Simulation summary

Task: estimate the HSE result for rhombohedral Mg₂Pb₃S₃Se₂ in R3̄m, No. 166 (ε_biax = +2% in the (101̄0) plane, all other strains zero).
Answer: lowest optical phonon at the zone centre (negative if imaginary) 26.18 cm⁻¹

Task: estimate the BEEF-vdW result for tetragonal CdNbNi₂ in P4/mmm, No. 123 (same cell size and shape as CdNbPt₂) (remark: without LO-TO splitting).
Answer: highest zone-center phonon 194 cm-1

Task: estimate the optB86b-vdW result for Ti2CSn in R-3m.
Answer: formation energy -0.77 eV/atom

Q: What does r²SCAN give for tetragonal Ge₂HfO₈Ti in I4̄, No. 82 (pressure: 8 GPa)?
A: The calculated smallest direct gap is 3.129 eV.

Q: What does HSE12s give for Ag2CuRu in I-4m2?
A: The magnetic moment is 0.56 μB/atom.

Task: estimate the DFT-LDA result for cubic BaCaO₆SnTi in F4̄3m, No. 216.
Answer: volume 12.4 Å³/atom

Q: What does HSE give for Zr2NTe in P63/mmc?
A: The volume is 17.4 Å³/atom.

Q: What does WC give for trigonal Hf₂PZr₂ in P3̄m1, No. 164?
A: The density of states within about 0.2 eV of the Fermi level is 0.929 states/eV per atom.

Task: estimate the r2SCAN+D3(BJ)-ATM result for tetragonal HfPd₆Zn in P4/mmm, No. 123 (-0.75% isotropic strain within the (001) plane).
Answer: volume 15.0 Å³/atom

Q: What does HSE03 give for rhombohedral ordered InP₀.₅Sb₀.₅ in R3m, No. 160?
A: The volume is 30.3 Å³/atom.

Task: estimate the r2SCAN+D3(BJ) result for rhombohedral BiInS₃ in R3̄, No. 148.
Answer: electron effective mass 0.29 m_e

Q: What does HSE give for tetragonal AgGa₂LiTe₄ in I4̄, No. 82 ([110] axis strained uniaxially by +3.6%)?
A: The volume is 30.8 Å³/atom.